Relaxed structures from a DFT study of C on Si's site near the interface of SiO2 on 4H-SiC(11-20)

They can include metastable forms and reference structures, such as a clean host or a free molecule. Learned potentials proposed many of the starting structures, and made any amorphous part.

A periodic cell (C81H4O57Si105, charge -2), relaxed in HSE06:
247
Lattice="10.6618 0 0 0 10.0772 0 0.455 0.5969 26.1351" pbc="T T T"
Si 8.136 0.281 0.636
C 2.819 2.111 0.607
C 8.095 2.208 0.552
C 10.006 7.207 0.554
Si 2.74 0.178 0.667
Si 4.545 5.232 0.735
C 4.522 7.119 0.673
Si 6.301 7.683 0.687
C 6.416 9.57 0.664
Si 1.016 2.638 0.787
Si 6.325 2.77 0.791
C 0.922 4.538 0.793
Si 9.917 5.342 0.821
Si 1.086 7.896 0.759
C 6.297 4.634 0.863
C 1.109 9.658 0.916
Si 9.011 2.768 2.144
Si 9.02 7.825 2.109
Si 0.157 0.203 2.237
Si 5.46 0.18 2.181
Si 3.681 2.706 2.187
C 7.251 7.143 2.223
Si 3.661 7.768 2.233
C 3.71 9.659 2.226
C 9.025 9.698 2.179
C 0.104 2.1 2.292
C 5.448 2.076 2.278
C 3.653 4.598 2.254
C 9.014 4.657 2.315
Si 1.882 5.239 2.271
Si 7.236 5.264 2.322
C 1.905 7.112 2.299
Si 2.784 0.196 3.74
Si 8.136 0.218 3.72
C 8.124 2.118 3.73
C 9.896 7.164 3.717
C 6.367 9.652 3.75
C 2.78 2.097 3.752
Si 1.001 2.724 3.793
Si 6.342 2.715 3.781
C 1.006 4.611 3.825
C 6.333 4.608 3.83
Si 4.559 5.241 3.774
Si 9.904 5.265 3.808
C 4.585 7.137 3.767
Si 1.018 7.78 3.781
Si 6.362 7.772 3.751
C 1.008 9.659 3.841
Si 0.13 0.205 5.328
Si 5.461 0.199 5.279
C 0.119 2.1 5.342
C 5.454 2.093 5.325
Si 3.674 2.715 5.284
Si 9.01 2.728 5.283
C 3.677 4.607 5.324
C 9.009 4.62 5.34
Si 1.905 5.246 5.326
Si 7.233 5.245 5.331
C 1.908 7.138 5.333
C 7.243 7.139 5.305
Si 3.685 7.762 5.291
Si 9.016 7.775 5.265
C 3.686 9.65 5.303
C 9.01 9.662 5.294
Si 2.793 0.199 6.831
Si 8.122 0.204 6.822
C 2.787 2.095 6.84
C 8.118 2.1 6.841
Si 6.342 2.718 6.847
Si 4.571 5.238 6.844
C 4.578 7.133 6.839
C 9.907 7.141 6.829
Si 1.023 7.764 6.848
Si 6.353 7.76 6.828
C 6.347 9.648 6.838
Si 1.01 2.722 6.858
C 1.017 4.611 6.876
C 6.346 4.608 6.872
Si 9.905 5.245 6.851
C 1.016 9.651 6.88
Si 5.457 0.197 8.368
Si 10.788 0.202 8.393
C 5.453 2.092 8.396
C 10.782 2.097 8.413
Si 3.675 2.714 8.367
Si 9.007 2.72 8.375
C 3.685 4.604 8.394
C 9.017 4.609 8.394
Si 1.911 5.238 8.395
Si 7.241 5.238 8.387
C 1.915 7.133 8.394
C 7.247 7.133 8.375
Si 3.691 7.754 8.363
Si 9.022 7.76 8.362
C 3.682 9.643 8.381
C 9.01 9.649 8.376
C 2.782 2.085 9.905
C 8.115 2.092 9.924
Si 1.008 2.716 9.945
Si 6.339 2.713 9.928
C 1.026 4.605 9.945
C 6.357 4.602 9.935
Si 4.581 5.23 9.919
Si 9.913 5.236 9.913
C 4.589 7.124 9.897
C 9.92 7.131 9.909
Si 1.03 7.757 9.92
Si 6.365 7.753 9.901
C 1.01 9.649 9.94
C 6.344 9.643 9.915
Si 2.788 10.268 9.909
Si 8.12 10.273 9.905
Si 3.664 2.703 11.427
C 7.28 7.127 11.435
Si 3.704 7.736 11.42
Si 9.051 7.758 11.444
C 9.005 9.645 11.447
Si 5.441 10.274 11.443
C 5.44 2.089 11.476
C 10.769 2.104 11.514
Si 8.999 2.714 11.455
C 3.694 4.586 11.464
C 9.032 4.603 11.454
Si 1.927 5.233 11.472
Si 7.255 5.231 11.457
C 1.929 7.127 11.456
C 3.676 9.626 11.453
Si 10.78 10.281 11.469
C 2.731 2.056 12.911
C 4.651 7.056 12.896
Si 6.385 7.758 12.941
C 8.082 2.066 12.992
Si 6.328 2.707 13.024
C 1.08 4.643 13.049
C 6.377 4.591 13.016
Si 4.596 5.178 13.006
Si 9.947 5.25 12.964
C 9.956 7.133 12.993
Si 1.077 7.764 13.004
C 0.998 9.64 13.006
C 6.304 9.649 12.976
Si 8.083 10.245 12.975
Si 2.764 10.253 12.98
Si 1.013 2.744 13.058
Si 3.569 2.615 14.427
Si 8.975 2.748 14.439
Si 3.864 7.705 14.393
C 5.356 2.06 14.548
C 9.03 4.627 14.474
Si 7.277 5.32 14.494
C 2.08 7.227 14.529
C 7.262 7.18 14.489
Si 9.023 7.714 14.514
C 3.712 9.546 14.477
C 8.987 9.572 14.457
Si 10.696 10.234 14.502
C 10.72 2.055 14.589
C 3.727 4.516 14.601
Si 1.993 5.346 14.595
Si 5.443 10.242 14.557
H 8.493 9.949 15.359
H 2.888 2.099 15.63
O 4.769 7.302 15.731
O 5.494 2.697 15.844
O 0.958 5.075 15.819
O 9.698 6.93 15.838
O 3.055 9.506 15.784
O 6.204 9.498 15.811
O 6.421 5.029 15.857
Si 10.013 5.321 15.908
O 0.559 9.479 15.852
O 0.335 2.445 15.978
O 8.46 2.351 15.961
Si 4.993 4.274 16.009
Si 6.309 7.855 15.962
Si 1.788 8.43 15.957
Si 9.69 2.804 16.948
O 9.609 4.426 17.21
O 1.674 7.639 17.343
O 6.997 7.537 17.393
O 4.381 4.516 17.467
O 9.693 2.042 18.331
Si 7.159 8.026 18.95
Si 4.581 4.189 19.041
Si 1.769 7.735 18.955
O 3.341 8.007 19.204
O 8.639 8.643 19.206
O 5.9 9.024 19.157
O 3.934 2.783 19.402
O 6.149 4.132 19.364
O 0.65 8.797 19.432
O 3.785 10.396 19.617
O 1.468 6.36 19.755
Si 9.37 2.028 19.922
O 3.839 5.308 19.913
Si 4.447 8.976 19.869
O 6.97 6.854 20.02
O 7.832 2.366 20.189
Si 9.895 9.076 20.174
O 9.734 0.568 20.439
Si 3.381 1.644 20.386
O 1.782 1.827 20.416
O 10.251 3.126 20.698
Si 6.898 3.57 20.697
Si 2.518 5.645 20.777
O 7.701 4.804 21.34
Si 1.042 2.908 21.356
O 1.823 4.321 21.351
O 4.62 8.58 21.413
Si 7.042 6.261 21.531
O 9.932 8.367 21.622
O 5.829 3.116 21.774
O 3.883 1.569 21.904
O 2.97 6.609 21.997
O 5.553 6.25 22.168
Si 4.371 7.331 22.416
O 7.941 7.091 22.533
Si 5.155 2.059 22.804
O 1.004 2.325 22.854
Si 8.945 8.28 22.922
O 8.155 9.632 23.12
O 6.139 0.888 23.176
O 8.078 2.235 23.884
O 4.376 7.891 23.915
O 4.554 2.879 24.06
O 10.082 3.916 24.059
Si 7.541 0.687 24.181
Si 0.859 3.204 24.203
O 9.595 7.649 24.307
O 2.259 4.039 24.352
O 7.578 4.681 24.433
Si 8.668 3.442 24.761
O 0.492 9.088 24.785
Si 3.666 3.66 25.144
C 10.379 8.269 25.193
O 8.905 10.452 25.279
Si 3.949 8.404 25.393
O 4.329 5.102 25.548
O 7.352 7.431 25.506
O 3.854 10.027 25.518
O 6.444 10.544 25.479
O 0.73 2.509 25.645
Si 7.72 5.838 25.567
O 2.479 7.802 25.711
H 6.009 2.944 25.758
O 9.303 5.561 25.811
H 1.889 5.553 26.058

A periodic cell (C81H4O57Si105, charge -1, net moment 1 μB), relaxed in HSE06:
247
Lattice="10.6618 0 0 0 10.0772 0 0.455 0.5969 26.1351" pbc="T T T"
C 8.138 2.076 0.53
C 2.845 2.074 0.604
C 6.534 9.483 0.565
Si 2.817 0.158 0.655
Si 8.258 0.153 0.662
Si 4.586 5.191 0.747
C 4.561 7.079 0.661
Si 6.378 7.588 0.663
Si 1.035 2.613 0.795
Si 6.359 2.696 0.789
C 0.944 4.489 0.802
C 6.345 4.566 0.847
Si 1.039 7.715 0.806
Si 9.937 5.342 0.852
C 10.052 7.108 0.877
C 1.168 9.55 0.982
Si 5.518 0.126 2.16
Si 3.718 2.666 2.198
Si 9.033 2.707 2.162
C 7.272 7.085 2.245
Si 3.717 7.708 2.247
Si 9.08 7.72 2.223
C 3.74 9.612 2.207
C 9.051 9.631 2.237
Si 0.151 0.167 2.307
C 0.132 2.046 2.295
C 5.486 2.017 2.273
C 3.693 4.553 2.261
C 9.022 4.573 2.315
Si 1.909 5.189 2.276
Si 7.263 5.203 2.334
C 1.978 7.07 2.322
C 8.146 2.061 3.742
C 6.386 9.597 3.742
Si 2.83 0.155 3.754
Si 8.152 0.17 3.758
C 2.811 2.052 3.752
Si 1.03 2.686 3.805
Si 6.369 2.667 3.795
C 1.03 4.567 3.828
C 6.355 4.556 3.838
Si 4.586 5.194 3.793
Si 9.916 5.212 3.82
C 4.618 7.091 3.786
C 9.915 7.107 3.838
Si 1.04 7.706 3.807
Si 6.39 7.712 3.771
C 1.053 9.601 3.833
Si 0.152 0.161 5.339
Si 5.484 0.155 5.287
C 5.476 2.048 5.329
C 0.143 2.055 5.343
Si 3.699 2.676 5.297
Si 9.03 2.683 5.3
C 3.697 4.565 5.332
Si 1.924 5.202 5.34
Si 7.256 5.199 5.346
C 7.264 7.094 5.329
Si 3.709 7.715 5.308
Si 9.038 7.724 5.338
C 3.71 9.605 5.307
C 9.033 9.617 5.318
C 9.029 4.569 5.354
C 1.934 7.093 5.352
Si 2.813 0.161 6.841
Si 8.141 0.166 6.843
C 2.807 2.056 6.843
Si 6.37 7.719 6.847
C 6.366 9.608 6.843
C 8.137 2.059 6.851
Si 1.03 2.684 6.868
Si 6.361 2.679 6.859
C 1.035 4.571 6.883
C 6.363 4.568 6.881
Si 4.59 5.2 6.858
Si 9.921 5.205 6.87
C 4.596 7.094 6.852
C 9.927 7.1 6.882
Si 1.041 7.72 6.869
C 1.037 9.61 6.879
C 5.469 2.058 8.402
C 10.798 2.062 8.416
Si 3.692 2.681 8.376
Si 9.023 2.686 8.388
C 3.701 4.569 8.399
C 9.032 4.573 8.405
Si 1.927 5.204 8.406
Si 7.257 5.204 8.4
C 1.933 7.099 8.409
C 7.262 7.099 8.392
Si 3.707 7.72 8.377
Si 9.037 7.725 8.397
C 3.698 9.609 8.386
C 9.026 9.615 8.392
Si 5.473 10.241 8.377
Si 10.803 10.245 8.4
C 2.796 2.055 9.909
C 8.127 2.063 9.932
Si 6.353 2.685 9.938
C 6.37 4.574 9.942
Si 4.595 5.202 9.926
Si 9.927 5.207 9.926
C 4.603 7.095 9.906
C 9.934 7.102 9.934
Si 1.043 7.727 9.933
Si 6.377 7.725 9.915
C 1.024 9.619 9.944
C 6.357 9.615 9.924
Si 2.801 10.24 9.917
Si 8.133 10.246 9.918
Si 1.022 2.688 9.952
C 1.039 4.575 9.951
Si 3.675 2.679 11.433
C 7.291 7.105 11.448
Si 3.714 7.713 11.427
C 5.451 2.066 11.484
C 10.779 2.081 11.517
Si 9.01 2.691 11.463
C 3.705 4.562 11.464
C 9.043 4.579 11.461
Si 1.939 5.21 11.477
Si 7.266 5.208 11.465
C 1.94 7.104 11.466
Si 9.061 7.736 11.461
C 3.687 9.603 11.459
C 9.016 9.623 11.458
Si 5.451 10.252 11.452
Si 10.791 10.259 11.475
C 2.74 2.036 12.913
C 4.659 7.038 12.9
C 8.089 2.05 12.997
Si 6.336 2.689 13.035
C 6.386 4.573 13.02
Si 4.606 5.161 13
Si 9.958 5.234 12.967
C 9.964 7.116 13.006
Si 1.083 7.747 13.011
Si 6.392 7.743 12.951
C 1.007 9.623 13.011
C 6.312 9.633 12.987
Si 2.773 10.234 12.986
Si 8.091 10.229 12.984
Si 1.022 2.726 13.061
C 1.089 4.625 13.051
Si 3.575 2.601 14.43
Si 8.983 2.737 14.439
Si 3.866 7.689 14.392
C 9.043 4.617 14.476
Si 7.292 5.307 14.493
C 2.084 7.214 14.534
C 7.269 7.167 14.501
Si 9.029 7.706 14.523
C 3.72 9.53 14.484
C 8.994 9.562 14.465
Si 10.702 10.224 14.504
C 5.361 2.05 14.564
C 10.727 2.045 14.591
C 3.73 4.504 14.581
Si 2 5.333 14.592
Si 5.45 10.229 14.571
H 8.502 9.939 15.369
H 2.884 2.095 15.632
O 4.764 7.277 15.73
O 0.968 5.07 15.821
O 9.705 6.929 15.849
O 3.064 9.488 15.792
O 6.205 9.477 15.825
O 5.478 2.702 15.86
O 6.436 5.016 15.854
Si 10.024 5.323 15.905
O 0.567 9.477 15.857
O 8.465 2.35 15.964
O 0.343 2.444 15.978
Si 4.992 4.291 15.978
Si 6.298 7.833 15.966
Si 1.789 8.421 15.956
Si 9.698 2.821 16.936
O 9.614 4.438 17.21
O 4.352 4.629 17.406
O 6.928 7.512 17.428
O 1.653 7.645 17.355
O 9.702 2.094 18.34
Si 7.126 8.146 18.919
Si 4.525 4.317 18.973
Si 1.688 7.832 18.955
O 8.56 8.907 18.992
O 5.812 9.067 19.138
O 3.25 8.11 19.249
O 3.955 2.86 19.268
O 6.087 4.354 19.351
O 0.568 8.934 19.353
O 3.73 10.492 19.657
O 1.367 6.504 19.827
Si 9.313 2.154 19.905
O 3.715 5.374 19.857
Si 4.379 9.063 19.881
Si 9.786 9.24 20.018
O 7.762 2.511 20.106
O 7.155 7.102 20.138
O 1.685 2.025 20.241
Si 3.277 1.803 20.252
O 9.653 0.698 20.459
Si 6.861 3.732 20.63
O 10.159 3.238 20.739
Si 2.444 5.743 20.78
Si 0.983 3.012 21.317
O 7.716 4.905 21.316
O 1.74 4.433 21.376
O 9.674 8.453 21.415
O 4.581 8.675 21.429
Si 7.127 6.376 21.583
O 5.807 3.264 21.729
O 3.678 1.894 21.805
O 2.991 6.651 22.003
O 5.609 6.372 22.142
Si 4.378 7.396 22.403
Si 4.963 2.289 22.677
O 8.044 7.053 22.722
O 1.027 2.333 22.782
Si 8.861 8.43 22.809
O 5.815 0.986 23.016
O 7.878 9.672 23.027
Si 7.128 0.724 23.909
O 8.049 2.052 23.945
O 4.395 7.906 23.92
O 4.544 2.998 24.04
O 10.05 3.727 24.061
O 9.888 8.448 24.066
Si 0.87 3.107 24.196
O 2.22 4.012 24.368
O 7.604 4.557 24.459
O 0.755 9.979 24.518
C 10.315 9.561 24.683
Si 8.657 3.309 24.788
Si 3.632 3.689 25.165
Si 3.938 8.362 25.401
O 9.368 10.157 25.406
O 6.529 10.43 25.374
O 7.44 7.358 25.472
O 3.89 10.001 25.511
O 4.309 5.112 25.569
Si 7.801 5.762 25.558
O 0.789 2.413 25.658
O 2.432 7.815 25.666
H 6.032 2.857 25.762
O 9.391 5.542 25.752
H 1.889 5.507 26.057

A periodic cell (C161H8O114Si211, charge +2), relaxed in HSE06:
494
Lattice="10.6618 10.0772 0 -10.6618 10.0772 0 0.455 0.5969 26.1351" pbc="T T T"
O 0.828 19.138 0.027
C 8.145 12.118 0.53
C -2.576 12.174 0.535
C -6.133 7.064 0.625
C -4.259 9.504 0.619
C 6.469 9.482 0.589
Si 2.794 10.223 0.625
Si -7.694 10.366 0.639
C 2.812 12.149 0.58
C -7.763 12.236 0.602
C -0.802 17.244 0.614
Si 1.031 17.523 0.592
Si 4.554 5.194 0.74
C 4.532 7.076 0.671
C -0.621 7.216 0.746
Si -4.327 7.605 0.654
Si 6.313 7.587 0.672
Si 8.177 10.202 0.749
Si -2.554 10.271 0.723
Si 4.568 15.243 0.703
Si 1.064 2.649 0.782
C 0.932 4.529 0.78
C -4.323 4.562 0.808
Si -0.747 5.352 0.791
C 1.071 9.511 0.754
Si 1.003 12.685 0.759
Si -4.345 12.781 0.791
Si 6.34 12.763 0.762
C 0.886 14.6 0.753
C -4.355 14.651 0.842
Si -0.828 15.319 0.773
Si 1.163 7.669 0.901
C -9.507 9.942 0.881
Si -1.644 2.736 2.155
C -3.409 7.096 2.213
C 7.248 7.099 2.229
Si -6.985 7.721 2.188
Si -1.628 7.764 2.237
C -6.977 9.627 2.204
C 3.684 9.614 2.189
C -1.657 9.651 2.235
Si -5.189 10.219 2.188
Si 0.119 10.239 2.229
Si 5.461 10.216 2.168
C 5.459 12.105 2.248
Si 3.683 12.742 2.176
Si -6.937 12.78 2.228
Si -1.661 12.773 2.15
C 3.657 14.641 2.219
Si 1.878 15.25 2.244
C 1.866 17.191 2.195
C 0.129 2.111 2.287
C -1.645 4.617 2.268
C 3.679 4.57 2.261
Si -3.424 5.215 2.305
Si 1.903 5.168 2.306
Si 3.708 7.712 2.262
C 9.038 9.635 2.265
C -5.196 12.106 2.286
C 0.107 12.126 2.258
C -1.667 14.674 2.281
Si -3.44 15.285 2.327
Si -1.652 17.826 2.258
Si 0.085 0.268 2.385
C 1.975 7.033 2.38
C -6.102 7.104 3.729
C -4.307 9.606 3.736
C 6.356 9.612 3.729
Si 2.801 10.245 3.748
C 2.79 12.139 3.729
C -7.868 12.151 3.749
C -2.534 12.155 3.731
C 8.131 12.162 3.72
Si 1.022 2.713 3.831
C -4.331 4.571 3.802
C 1.011 4.579 3.833
Si -0.762 5.217 3.814
Si 4.571 5.21 3.805
C -0.758 7.114 3.782
C 4.603 7.105 3.784
Si -4.308 7.723 3.752
Si 1.027 7.72 3.832
Si 6.364 7.729 3.783
C -9.627 9.62 3.798
C 1.027 9.609 3.761
Si -7.851 10.264 3.769
Si -2.536 10.262 3.771
Si 8.111 10.273 3.79
Si -4.31 12.755 3.806
Si 1.009 12.757 3.784
Si 6.341 12.759 3.781
C -4.325 14.647 3.828
C 1.011 14.654 3.787
Si -0.762 15.277 3.807
Si 4.556 15.278 3.768
C -0.758 17.181 3.757
Si 1.009 17.807 3.773
Si 0.129 0.177 5.349
C 0.125 2.064 5.334
Si -1.651 2.698 5.303
C -1.655 4.581 5.329
C 3.682 4.579 5.327
Si -3.433 5.207 5.333
C -3.429 7.102 5.294
C 7.25 7.104 5.31
Si -6.975 7.727 5.29
Si -1.651 7.732 5.316
Si 3.692 7.729 5.32
C -6.974 9.617 5.292
C -1.649 9.623 5.301
C 3.685 9.617 5.289
C 9.014 9.625 5.305
Si -5.197 10.244 5.298
Si 0.133 10.247 5.31
Si 5.457 10.247 5.294
C -5.202 12.136 5.326
C 0.129 12.142 5.316
C 5.459 12.138 5.308
Si -6.975 12.768 5.313
Si -1.646 12.766 5.299
Si 3.679 12.761 5.289
C -1.648 14.656 5.326
C 3.678 14.653 5.302
Si -3.424 15.284 5.348
Si 1.907 15.283 5.323
C 1.908 17.181 5.291
Si -1.647 17.809 5.317
Si 1.91 5.215 5.356
C 1.917 7.106 5.352
C -6.088 7.102 6.82
C -0.756 7.108 6.847
C 4.583 7.104 6.843
Si -4.311 7.727 6.839
C -4.312 9.615 6.831
C 1.017 9.62 6.847
C 6.348 9.617 6.829
Si -7.863 10.249 6.846
Si -2.535 10.25 6.846
Si 2.794 10.248 6.839
C -7.871 12.142 6.837
C -2.537 12.144 6.836
C 2.793 12.142 6.825
C 8.121 12.144 6.835
Si 4.571 15.284 6.847
C -0.749 17.184 6.837
Si 1.025 17.804 6.849
Si 1.016 2.693 6.879
C -4.317 4.576 6.858
C 1.017 4.579 6.875
Si -0.759 5.213 6.866
Si 4.577 5.21 6.866
Si 1.021 7.732 6.874
Si 6.355 7.729 6.851
C -9.64 9.615 6.856
Si 8.121 10.252 6.852
Si -4.313 12.765 6.866
Si 1.017 12.766 6.859
Si 6.343 12.765 6.856
C -4.311 14.654 6.87
C 1.021 14.657 6.854
Si -0.753 15.286 6.86
C 0.123 2.066 8.407
Si -1.652 2.692 8.39
C -1.646 4.579 8.389
C 3.687 4.577 8.393
Si -3.421 5.21 8.394
Si 1.912 5.211 8.412
C -3.417 7.104 8.369
C 1.916 7.106 8.397
C 7.251 7.105 8.377
Si -6.97 7.726 8.367
Si -1.642 7.731 8.387
Si 3.692 7.728 8.381
C -6.977 9.614 8.373
C -1.649 9.62 8.377
C 3.682 9.616 8.372
C 9.013 9.62 8.377
Si -5.202 10.247 8.381
Si 5.456 10.248 8.38
Si 0.127 10.252 8.391
Si 10.789 10.251 8.4
C -5.205 12.142 8.394
C 0.126 12.146 8.397
C 5.456 12.141 8.387
Si -6.981 12.766 8.384
Si -1.649 12.769 8.386
Si 3.679 12.764 8.372
C -1.641 14.658 8.385
C 3.687 14.653 8.379
Si -3.416 15.288 8.402
Si 1.914 15.285 8.396
C 1.917 17.181 8.376
Si -1.638 17.808 8.385
C -4.305 4.577 9.926
C 1.026 4.579 9.943
Si -0.748 5.211 9.924
Si 4.584 5.207 9.931
C -6.073 7.099 9.887
C -0.741 7.106 9.914
C 4.592 7.1 9.899
Si -4.298 7.729 9.91
Si 1.03 7.733 9.934
Si 6.365 7.73 9.916
C -9.648 9.622 9.928
C -4.316 9.619 9.913
C 1.012 9.624 9.926
C 6.345 9.619 9.912
Si -7.871 10.245 9.919
Si -2.54 10.249 9.918
Si 2.789 10.245 9.917
Si 8.12 10.25 9.919
C -7.877 12.137 9.903
C -2.543 12.145 9.918
C 2.786 12.137 9.895
C 8.117 12.144 9.921
Si -4.318 12.767 9.941
Si 1.013 12.769 9.947
Si 6.342 12.766 9.936
C -4.302 14.656 9.933
C 1.029 14.657 9.931
Si -0.745 15.288 9.919
Si 4.582 15.283 9.92
C -0.738 17.183 9.909
Si 1.032 17.808 9.923
Si 1.012 2.692 9.957
C -3.382 7.107 11.432
C 7.282 7.107 11.439
Si -6.958 7.715 11.422
Si 3.705 7.715 11.431
C -6.984 9.605 11.45
C -1.655 9.624 11.448
C 3.678 9.605 11.449
C 9.007 9.624 11.446
Si -6.994 12.76 11.437
Si 3.668 12.759 11.429
C -1.628 14.659 11.447
C 1.93 17.183 11.448
C 0.11 2.082 11.511
Si -1.661 2.693 11.464
C -1.63 4.581 11.451
C 3.696 4.565 11.461
Si -3.406 5.21 11.46
Si 1.929 5.213 11.48
C 1.93 7.106 11.457
Si -1.612 7.737 11.456
Si -5.22 10.254 11.453
Si 0.12 10.261 11.472
Si 5.441 10.254 11.452
C -5.218 12.146 11.477
C 5.444 12.146 11.473
C 0.111 12.16 11.503
Si -1.659 12.771 11.459
C 3.695 14.641 11.451
Si -3.404 15.287 11.466
Si 1.93 15.289 11.47
Si -1.61 17.815 11.453
Si 0.12 20.338 11.473
C -6.013 7.039 12.89
C 4.654 7.039 12.899
Si -4.278 7.743 12.945
C -7.928 12.114 12.911
C 2.734 12.114 12.903
C -4.284 4.573 13.01
C 1.081 4.624 13.047
Si -0.712 5.232 12.968
Si 4.599 5.162 13.006
C -0.705 7.115 12.996
Si 1.077 7.746 13.01
Si 6.386 7.744 12.954
C -4.358 9.633 12.98
C 1 9.622 13.003
C 6.305 9.633 12.981
Si -7.896 10.235 12.987
Si -2.578 10.229 12.982
Si 2.766 10.234 12.986
Si 8.083 10.23 12.98
C -2.578 12.127 12.986
C 8.084 12.127 12.992
Si -4.331 12.767 13.034
Si 6.329 12.767 13.031
C -4.282 14.651 13.017
C 1.082 14.702 13.04
Si 4.597 15.239 12.997
Si -0.71 15.311 12.962
C -0.704 17.193 12.991
Si 1.076 17.825 13.006
C 1 19.7 13.002
Si 1.016 2.727 13.065
Si 1.017 12.803 13.056
Si -1.686 2.732 14.445
Si -6.802 7.687 14.391
Si 3.869 7.688 14.402
Si -7.091 12.676 14.433
Si 3.568 12.676 14.425
Si -1.683 12.812 14.432
C -1.628 4.611 14.474
Si -3.377 5.305 14.488
C -3.398 7.164 14.488
C 2.084 7.212 14.53
C 7.266 7.169 14.501
Si -1.638 7.703 14.52
C -6.947 9.529 14.483
C 3.718 9.53 14.482
C -1.673 9.559 14.46
C 8.989 9.561 14.455
Si 0.036 10.22 14.505
Si 10.696 10.224 14.501
C -1.624 14.693 14.468
Si -3.374 15.385 14.495
C 2.076 17.291 14.53
Si -1.635 17.783 14.516
C 0.06 2.043 14.593
C 3.726 4.502 14.587
Si 1.994 5.332 14.596
Si -5.217 10.226 14.572
Si 5.446 10.23 14.572
C -5.303 12.124 14.561
C 0.062 12.119 14.583
C 5.356 12.125 14.555
C 3.724 14.58 14.577
Si 1.994 15.409 14.589
H -2.167 9.936 15.363
H 8.495 9.937 15.358
H -7.784 12.163 15.631
H 2.875 12.165 15.623
O -5.899 7.272 15.724
O 4.775 7.285 15.74
O -4.234 5.017 15.847
O 0.96 5.062 15.819
O -0.963 6.921 15.842
O -7.603 9.484 15.791
O -4.459 9.47 15.821
O 3.059 9.488 15.788
O 6.209 9.484 15.825
O 5.476 12.777 15.849
O 0.965 15.143 15.816
O -0.955 17.005 15.837
Si -0.646 5.313 15.908
O 0.562 9.464 15.854
O -5.182 12.775 15.854
O -4.229 15.096 15.856
Si -0.641 15.398 15.901
O 0.559 19.553 15.851
O 0.339 2.431 15.982
Si -4.363 7.826 15.958
Si 6.311 7.842 15.978
Si 1.789 8.415 15.954
O -2.202 12.424 15.954
O 8.462 12.415 15.969
O 0.339 12.522 15.966
Si -5.668 14.361 15.984
Si 4.989 14.362 15.973
Si 1.781 18.499 15.958
Si -0.967 2.805 16.943
Si -0.969 12.895 16.924
O -1.051 4.423 17.214
O -1.054 14.511 17.204
O 1.686 7.622 17.347
O 4.371 4.596 17.43
O -3.71 7.498 17.413
O 6.979 7.545 17.442
O 4.362 14.674 17.417
O 1.636 17.74 17.369
O -0.961 12.156 18.323
O -0.962 2.071 18.354
Si 1.751 7.768 18.947
Si -3.482 8.127 18.897
Si 7.17 8.096 18.964
O -2.038 8.87 18.973
Si -6.1 14.326 18.984
Si 4.57 14.319 18.966
Si 1.743 17.853 18.968
O -4.793 9.057 19.127
O -7.336 8.002 19.223
O 3.33 7.997 19.238
O 8.642 8.761 19.187
O 5.881 9.054 19.195
O 4.061 12.833 19.252
O -6.662 12.863 19.278
O 6.134 14.386 19.345
O 0.648 8.88 19.37
O -4.537 14.356 19.365
O 0.654 18.946 19.488
O -6.962 10.408 19.609
O 3.693 10.391 19.645
O 1.42 6.436 19.82
Si -6.241 9.012 19.829
O 1.423 16.508 19.819
Si -1.331 2.101 19.92
O 3.764 5.28 19.913
Si 4.416 8.996 19.874
Si -1.316 12.185 19.89
O 3.753 15.325 19.904
Si -0.809 9.201 19.995
O -3.455 7.087 20.13
O -2.867 12.506 20.148
O 7.114 7.006 20.153
Si -7.356 11.799 20.236
Si 3.322 11.809 20.222
O 1.742 12.104 20.231
O 7.781 12.521 20.163
Si -0.78 19.258 20.158
O 1.716 1.974 20.262
O -0.928 10.738 20.438
O 9.688 10.731 20.501
Si -3.771 13.732 20.642
Si 6.894 13.775 20.631
O -0.474 13.283 20.721
O -0.483 3.179 20.77
Si 2.476 5.678 20.791
Si 2.485 15.757 20.791
Si 1.008 2.962 21.32
O -2.902 4.868 21.307
Si 1.007 13.062 21.299
O 1.759 4.381 21.423
O -0.94 8.423 21.397
O 4.609 8.619 21.435
O -6.039 8.651 21.39
O 1.746 14.487 21.442
O -2.931 14.906 21.355
Si -3.465 6.352 21.564
Si -3.517 16.378 21.596
O -0.784 18.584 21.661
O -6.937 11.842 21.797
O 3.741 11.869 21.781
O -4.827 13.268 21.751
O 5.835 13.342 21.756
O 3.02 6.586 22.025
O 3.048 16.688 22.002
O 5.657 6.334 22.233
O -4.979 6.361 22.153
Si -6.223 7.371 22.349
Si 4.4 7.344 22.401
Si 5.005 12.314 22.646
O -2.533 6.984 22.725
Si -5.659 12.263 22.665
O -2.543 17.053 22.715
O 1.047 2.27 22.807
Si -1.673 8.345 22.819
O 1.017 12.367 22.776
Si -1.71 18.391 22.947
O -4.791 10.971 23.029
O 5.928 11.036 22.977
O -2.694 9.545 23.163
O 7.992 9.533 23.288
O -6.216 7.933 23.869
O 4.389 7.88 23.923
Si -3.491 10.705 23.945
Si 7.169 10.757 23.936
O -0.533 8.274 23.974
O 8.177 12.02 23.995
O -2.605 12.062 23.963
O -6.124 12.986 24.03
O 4.531 12.97 24.033
O -0.646 13.805 24.047
Si 0.918 3.059 24.198
O -0.551 3.705 24.168
Si 0.842 13.183 24.152
O 2.231 3.998 24.402
O 2.203 14.079 24.354
O -3.126 14.579 24.447
O -0.758 18.117 24.369
O -3.028 4.496 24.458
Si -1.976 3.259 24.793
Si -2.038 13.345 24.758
Si 3.685 3.702 25.121
Si 3.624 13.726 25.113
Si -6.699 8.318 25.336
Si 3.942 8.342 25.386
Si -0.365 8.969 25.411
O -4.219 10.448 25.409
O 6.51 10.472 25.4
O 4.332 5.137 25.522
Si -2.885 5.761 25.505
O -3.226 7.377 25.471
O 7.422 7.358 25.486
O 0.957 9.948 25.549
O -6.884 9.951 25.535
O 3.873 9.979 25.492
O -1.528 10.092 25.541
O 4.31 15.149 25.526
Si -2.958 15.802 25.516
O 2.466 17.683 25.521
O 0.745 12.512 25.63
C -0.861 18.6 25.56
O 0.885 2.301 25.671
O -1.28 5.63 25.689
O 2.459 7.738 25.72
O 9.372 9.73 25.654
H 6.04 12.923 25.722
O -1.346 15.623 25.669
H -4.673 12.938 25.769
H 1.846 15.551 25.987
H 1.912 5.537 26.052
